Simulation summary

compound, case, method, remark, core-level Zn 2p binding-energy shift (relative to its element's mean in the defect-free film) [eV]
amorphous oxide with a metal composition of In:Ga:Zn = 1:2:1, "Zn atom (neighbours O at 1.94, 1.96 and 2.05 Å; H at 1.66 Å; nearest metal Ga at 2.91 Å; 1.66 Å from the defect) at an O vacancy holding one H (charge +1; as H on metal; the missing O was bonded to 1 In and 2 Zn; nearest metals Zn at 1.9 Å, In at 1.9 Å, Zn at 1.9 Å, Ga at 3.5 Å and Ga at 3.7 Å)", HSE06 ΔSCF on r2SCAN geometries, "not checked against measurements; a learned potential made the glass; includes a lasting rearrangement of the glass; without the cell's charged background, about 0.2 eV higher per unit of positive charge", 0.57
amorphous InZnO_x (In/Zn = 1/3), "Zn atom (neighbours O at 1.96, 2.08, 2.09 and 2.22 Å; H at 1.88 Å; nearest metal Zn at 2.96 Å; 1.88 Å from the defect) at an O vacancy holding one H (charge +1; as H on metal; the missing O was bonded to 4 Zn; nearest metals Zn at 1.9 Å, Zn at 2.0 Å, Zn at 2.0 Å, Zn at 3.0 Å and Zn at 3.5 Å)", LAK ΔSCF on r2SCAN geometries, "not checked against measurements; a learned potential made the glass; without the cell's charged background, about 0.2 eV higher per unit of positive charge", 0.27